First-principles data

DD-PBE0 on HSE06 geometries gives a vacancy of N in wurtzite AlN [P63mc] (charge -2, spin 1/2, about Cs symmetry, nucleus: N with 4 Al at 1.85 to 2.04 Å, 2.04 Å from the atom with the most spin) a ¹⁴N isotropic hyperfine coupling constant of 14.5 MHz, a nitrogen-14 anisotropic hyperfine parameter (A∥ − a)/2 of 0.98 MHz, a CQ(¹⁴N) of 0.33 MHz and a Voronoi spin population of the atom of 0.040 electrons.

HSE06 hybrid DFT predicts that the nitrogen–nitrogen complex (N_O–N_O) in alpha-alumina (charge -1, spin 1/2, about C1 symmetry, nucleus: N with 4 Al at 1.87 to 1.99 Å, part of the defect and with the most spin) has a p-orbital spin population in the atom's PAW sphere of 0.420 electrons.

PBEsol on r²SCAN geometries predicts that the recoil ejection of F from the surface of fluorinated monoclinic HfO2(001), with 7.6 bridging F per nm² (kick 25° from the outward normal at a random open azimuth to the F atom, which has 2 F-Hf bonds to the surface and is outermost, 1.06 nm² cell at 0 K) (remark: not checked against measurements) has an unrelaxed binding energy of F (cost of removal as a neutral atom, all atoms fixed) of 7.58 eV.

vdW-DF2 predicts that ZrCl₄ on an otherwise clean Al(111) surface (undissociated, 0.91 molecules/nm²) has a closest bonding distance of adsorbate Zr to surface Al of 2.97 Å.

scalar-relativistic MP2 gives an isolated pair of neutral F and Mo atoms (lowest electronic state found, relative to the separate atoms) (remark: not checked against measurements) an E_int at R = 0.7 Å of 233.7 eV, an E_int at R = 0.8 Å of 131.6 eV, an E_int at R = 0.9 Å of 76.41 eV, an E_int at R = 1 Å of 45.20 eV, an E_int at R = 1.1 Å of 26.38 eV and an E_int at R = 1.2 Å of 14.37 eV.

HSE06 + Boltzmann transport with a constant relaxation time gives Al₉Co₂ [No. 14] (r2SCAN-relaxed structure, a < b < c) (remark: the same calculation in r2SCAN missed its lab check on Hall coefficients for a constant mean free path; so anisotropic that a polycrystal's value can lie far from the mean) a direction-averaged initial slope dρ_H/dB of the ordinary Hall resistivity at 295 K (negative if electron-like) of 2.87 ×10⁻¹⁰ m³/C.

rev-vdW-DF2 gives a bilayer of GaSe-type In2SSe (Se-In-In-S from the bottom) on InSe midway between AbbA BccB and AbbA CaaC stacking (sites labeled bottom to top, uppercase for anions and lowercase for cations, strained to the same lattice parameter) (remark: not checked against measurements) an electrostatic potential jump from the vacuum below to the vacuum above of -232.1 mV.

optB88-vdW//r²SCAN+rVV10 predicts that the reaction Mo(CO)6 → Mo(CO)5* + CO* at a full inhibitor layer of 1-octanethiol (bound by OctSH → C8H17S* + ½ H2; 5.9 per nm²) on clean Mo(110) surface (1.54 nm² supercell) (remark: not checked against measurements; the inhibitors move aside, over an unknown barrier; the top may be a constrained point on the way into the layer) has an ETS − E(separated reactants) of 6.22 eV and a shift of the transition-state energy by the inhibitor, inhibited less uninhibited surface, each at its best site of 10.54 eV.

HSE06 on r²SCAN geometries predicts that Sn substituting for Ga at the I2 intrinsic stacking fault on (0001) in gallium nitride [No. 186] (in the q = +1 charge state) (remark: not checked against measurements) has a dopant segregation energy at the site closest to the fault plane, taken from the side of the polar fault with the lower dopant energy, negative values meaning segregation is favored of 0.106 eV and a minimum segregation energy over sites near the planar fault, for the side of the polar fault on which the defect has the lower energy, negative if bound to the fault of -0.005 eV.

DFT (PBEsol) gives AlNbNi₂ [No. 225] (r2SCAN lattice parameters and atomic positions) (remark: the lattice has imaginary phonons at 295 K in one or more functionals) an average Fermi velocity of 3.65 ×10⁵ m/s.

r²SCAN+rVV10 predicts that a 3-atom Mo cluster on α-cristobalite SiO2(101) with 2.4 OSiMe3 and 2.4 OH per nm² (unreacted with the surface) (remark: this method missed its lab check; may include a change of the surface itself; an atom lies within the surface; rests on an intact structure that is metastable against reacting with the surface; the flat form isn't level) has an energy of the heaped or upright form less the flat-lying form of -0.54 eV.

r²SCAN+rVV10 gives RuO4 adsorbed on a full inhibitor layer of HCOOH (bound by HCOOH → CHO2* + ½ H2; 6.7 per nm²) on clean Cu(111) surface (1.48 nm² supercell) (remark: not checked against measurements; the inhibitors move aside, over an unknown barrier) an adsorption energy for molecular (undissociated) adsorption, negative if favourable of -1.59 eV.

r2SCAN meta-GGA gives an O dangling bond (backed by one Si) near the interface of SiO2 on the polar faces of 4H-SiC (3.3 Å into the amorphous SiO2 from interface 1, the Si face, (0001), of 4H-SiC against SiO2, total charge 0, reaction: O-H + H′2 → O-H′ + HH′) (remark: one path at one site in one model; only H's modes are counted; the same calculation in HSE06 missed its lab check) a ΔE_ZPE‡ (forward, H) of 0.073 eV, a zero-point vibrational energy (ZPVE) correction to the forward barrier height, deuterium case of 0.052 eV, a ZPE correction to the reverse activation energy (H) of 0.073 eV, a zero-point energy correction to the reverse barrier for deuterium of 0.052 eV, a ZPE correction to ΔE_rxn with ordinary hydrogen (protium) of 0.000 eV and a ZPE correction to the reaction energy (D) of 0.000 eV.

r2SCAN meta-GGA gives an H atom (of a hydroxyl; nearest O at 1.009 and 1.59 Å; its O has Zn at 2.02 Å (which has 4 O), In at 2.10 Å (4 O), Zn at 2.34 Å (5 O)) at interstitial H (charge -1; as a hydroxyl; nearest metals In at 2.5 Å, Zn at 2.7 Å, Zn at 2.7 Å, Zn at 2.7 Å and Zn at 2.7 Å) in amorphous In-Ga-Zn-O (In:Ga:Zn = 1:1:4) (remark: such values missed their lab check, which had only other elements; a learned potential made the glass; metals trap two of the electrons, and in HSE06 such forms are almost never as stable as charge +1; includes a lasting rearrangement of the glass) a ²H C_Q of 0.174 MHz and a quadrupole asymmetry parameter η of 0.09.

r²SCAN+rVV10 gives SrTiO₃ in the perovskite structure with 1 Y and 1 Al substituting for Sr and Ti, respectively, per 8 f.u. (space group P1, single quasi-random configuration, relaxed stress-free cell) (remark: not checked against measurements) an average length of the bonds to strontium of 2.695 Å, a shortest Sr bond length of 2.518 Å, an effective CN of Sr atoms of 10.8, a largest Sr displacement magnitude u_max from ideal positions of 0.10 Å, an average length of the bonds to yttrium of 2.497 Å and a shortest Y bond length of 2.357 Å.

r2SCAN meta-GGA gives a Ga atom (bonded to 4 O; 3.52 Å from the defect) at interstitial H (charge +1; as a hydroxyl; nearest metals Ga at 2.4 Å, Ga at 2.5 Å, Ga at 2.6 Å, Ga at 2.6 Å and Ga at 2.7 Å) in amorphous Ga₂O₃ (remark: not checked against measurements; a learned potential made the glass; without the cell's charged background, about 0.2 eV higher per unit of positive charge; with the core hole its sign may differ) an initial-state Ga 1s binding energy relative to the average for gallium in the defect-free film of -0.22 eV and an initial-state Ga 1s core-level binding energy shift relative to the same atom in the defect-free structure of 0.04 eV.

r²SCAN-D4/SMD//B3LYP-D4 gives the aqueous cleavage of the Si-O bond of Si(OH)-O at a corner of the cage Si4O6, whose other corners bear H (a cluster model of SiO2) by HF2⁻ (3 additional explicit water molecules, 1 M etchant, associative mechanism) (remark: this method missed its lab check; the change with temperature is unreliable) a log10(k_Eyring/s⁻¹) per bond at 80 °C with 1 mol/L etchant of 7.5.

TASK on r²SCAN geometries predicts that H-doped SnO₂ (P42/mnm, 2.08% of O sites substituted, 1.1×10²¹ cm⁻³) (periodically repeated neutral dopants, lattice constants fixed at the undoped r2SCAN values, no SOC) (remark: the same calculation in HSE06 missed its lab check) has a computed energy gap change of the dopant-free host with an equal number of excess electrons in a homogeneous neutralizing background of -0.021 eV, a blue shift of the absorption edge of the undoped host at the same electron concentration in jellium of 1.390 eV, an optical mass m_opt with the donors replaced by host atoms and jellium at the same free-electron count of 0.412 m_e and an intraband plasma frequency of the pure host at equal electron doping with a homogeneous neutralizing background of 1.96 eV.

HSE06 + transition-state theory with a kT/h prefactor gives a Ge dangling bond (backed by three Ge) near the interface of GeO2 on Ge(001) (1.5 Å into the Ge from interface 2, total charge 0, reaction: Ge• + H2 → Ge-H + H) (remark: one path at one site in one model; the released atom ends up bonded, not free; the reactants have a lower arrangement; not checked against measurements) a lg(kf/s⁻¹), ZPE-corrected, at 125 °C of 4.2 and a lg(kf/s⁻¹), ZPE-corrected, at 400 °C of 8.0.

r²SCAN-D4//ωB97X-D3(BJ) predicts that the gas-phase dissociative ionization e⁻ + PhPO3H2 → Ph⁺ + PO(OH)2 + 2 e⁻ (parent molecule: phenylphosphonic acid) (remark: not checked against measurements) has a 0 K thermochemical limit for the reaction of 12.22 eV.

scalar-relativistic Hartree-Fock gives an isolated neutral Ca–Y atom pair (lowest electronic state found, head-on collision, vs. center-of-mass energy) (remark: not checked against measurements) a distance of closest approach r0 at E = 1 eV of 2.583 Å, a distance of closest approach r0 at E = 3 eV of 2.237 Å, a distance of closest approach r0 at E = 10 eV of 1.800 Å, a distance of closest approach r0 at E = 30 eV of 1.448 Å, a distance of closest approach r0 at E = 100 eV of 1.094 Å and a distance of closest approach r0 at E = 300 eV of 0.822 Å.

HISS predicts that H interstitial defect in a low-density amorphous InGaZnO₄ network (5.53 g cm⁻³) (average over sites, Fermi energy at the conduction band bottom, with respect to ½H₂) (remark: a learned potential made the glass; not checked against measurements) has an E_form, charge state +1 of -0.25 eV and a DFE in charge state -1 (hydride only in charge state -1) of 0.48 eV.

transition-state theory on optB88-vdW//r²SCAN+rVV10 predicts that the reaction [C5H4N]* + Ru(dmbd)(CO)3 → [C5H4N]Ru(dmbd)(CO)2* + CO (Ru(dmbd)(CO)3 = tricarbonyl(2,3-dimethylbutadiene)ruthenium) at a full inhibitor layer of pyridine (bound by pyridine → C5H4N* + ½ H2; 4.5 per nm²), less one molecule per cell, on pristine TiN(100) (surface cell area 1.78 nm², p = 10 Pa) (remark: not checked against measurements; from a constrained structure, not a true saddle; its electronic state is in doubt; the final products' energy is unknown; with estimated vibrations) has a log10 of net reaction events per site per second at 150 °C, disregarding competing reactions of -44.4, a log10 of net reaction events per site per second at 250 °C, disregarding competing reactions of -36.5 and a log10 of net reaction events per site per second at 350 °C, disregarding competing reactions of -31.0.

transition-state theory on HSE06-D3(BJ)//r²SCAN+rVV10 predicts that bis(acetylacetonato)dioxomolybdenum adsorbed on OH- and NH-terminated β-Si₃N₄(0001) (6.0 OH/nm², 6.0 NH/nm²) (surface cell area 1.50 nm², p = 10 Pa) (remark: not checked against measurements; the slab has a lower form) has a log10(θ) at adsorption-desorption equilibrium for the intact molecule, 250 °C, reactions ignored of -2.1.

binary-encounter-Bethe (BEB) theory on Hartree-Fock orbitals with an ωB97M-V threshold gives gaseous PH2(OiPr) (name: isopropoxyphosphine) (remark: not checked against measurements) a peak electron-impact TICS of 13.1 Å² and a peak position of the electron-impact ionization cross section of 76 eV.

DFT-LDA gives P21/c-phase ZrO₂ with 3.12% of cation sites Y, 3.12% of cation sites Ga and 1.56% of O sites vacant to compensate charge (cell and ions relaxed to zero stress, single Zr₃₀YGaO₆₃ SQS cell) (remark: not checked against measurements) an orientationally averaged ε∞ of 5.21.

rev-vdW-DF2//r²SCAN+rVV10 gives the removal of one surface atom as SiBr4(g) on otherwise bare NiSi(010) slab (Pnma, with b the smallest lattice parameter) carrying 7.1 Br adatoms per nm² (1.13 nm² surface cell) (remark: not checked against measurements; a rebuilt layer, which a real surface needn't reach; an upper bound; the starting surface has a lower form) an energy cost of removal at the easiest site found, with any ligands abstracted from the surface of 2.75 eV.

scalar-relativistic LDA predicts that an isolated neutral Sc–Kr atom pair (lowest electronic state found, head-on collision, vs. center-of-mass energy) (remark: not checked against measurements) has a distance of closest approach r0 at E = 1000 eV of 0.548 Å and a distance of closest approach r0 at E = 3000 eV of 0.3796 Å.

transition-state theory on r²SCAN+rVV10 gives the reaction PH3(g) → PH2* + H* (dissociative adsorption) at the two atoms of one dimer (bare Si and bare Si) on clean Si(001)-2×1 with one Sb atom just underneath the site (2.36 nm² surface cell) (remark: this method missed its lab check on barriers) a log10 of the number of barrier crossings per second per free site from the gas at 1 Torr, 800 °C of 4.6, a log10 of the number of barrier crossings per second per free site from the gas at 1 Torr, 1000 °C of 4.3, a log10 of the rate constant in s⁻¹ from the adsorbed state at 400 °C of 7.4, a log10 of the rate constant in s⁻¹ from the adsorbed state at 600 °C of 8.6, a log10 of the rate constant in s⁻¹ from the adsorbed state at 800 °C of 9.3 and a log10 of the rate constant in s⁻¹ from the adsorbed state at 1000 °C of 9.8.

CCSD(T) with measured sublimation enthalpies and rev-vdW-DF2's formation energy of the solid predicts that the reaction Ni(CH2CHCH2)Cp(g) + 3 AlH3(N(CH3)3)(g) → NiAl3(s) + 3/2 CpH(g) + 3 N(CH3)3(g) + 4 H2(g) + 1/2 CH4(g) has a reaction enthalpy ΔH at T = 298 K of -1.69 eV.

r²SCAN+rVV10 predicts that the etch step (*Ge)SiF3 + *Ge-F → *Ge + *Ge + SiF4(g) (SiF4 leaving, with a neighbour's F; once the site has reacted with 2 F2; Ge in place of three of the site's Si neighbours) on dimer-reconstructed Si(100)-(2×1) surface with each dimer atom capped by one F (1.18 nm² surface cell) (remark: this method missed its lab check on desorption) has a reaction energy to the separated products of -0.09 eV and a desorption energy of the volatile product of 0.42 eV.

scalar-relativistic MP2 predicts that an isolated neutral Na–W atom pair (lowest electronic state found, relative to the separated-atom limit) (remark: not checked against measurements) has an E_int at R = 0.3 Å of 4947.4 eV, an E_int at R = 0.35 Å of 3284.9 eV, an E_int at R = 0.4 Å of 2274.1 eV, an E_int at R = 0.45 Å of 1623.6 eV, an E_int at R = 0.5 Å of 1179.6 eV and an E_int at R = 0.6 Å of 641.2 eV.